compound; space group; method; result
NaCaSb; F-43m; HSE06 hybrid DFT; theoretical Eg 2.20 eV
La3Mg3Ni2Ag; P-62m; r2SCAN meta-GGA; E_f -0.23 eV per atom
K3Al2As3; F-43m; r2SCAN+rVV10; E_f -0.41 eV per atom
HgZnGeS4; I-4; r2SCAN+rVV10; E_f -0.51 eV per atom
ThB2; P6/mmm; DFT (PBE); "mass density 10.38 g cm⁻³; decomposition energy ΔEd (compound minus competing phases) 61 meV/atom; cohesive energy per atom 6.72 eV per atom; Fermi-level density of states 0.28 per eV per atom"
crystal of GaAs with magnesium doping of 10^18.3 per cm³, thermally annealed at 550 °C following 720 °C growth at anion share 0.75 under hydrogen at 10^−1 bar; -; VASP (PBEsol); "log10 of the hole concentration in cm⁻³ 18.30; acceptor transition level relative to the VBM 0.0202 eV; log₁₀(compensating charge density/cm⁻³) 14.55; thermodynamic supersaturation -0.384 eV"
Pb3O2I2; C2/m; r2SCAN+rVV10; "mass density 7.72 g cm⁻³; decomposition energy ΔEd (compound minus competing phases) 58 meV/atom; cohesive energy per atom 3.61 eV per atom"
CsPd2Pb; P4/nmm; r2SCAN+rVV10; average volume per atom 33.1 Å³/atom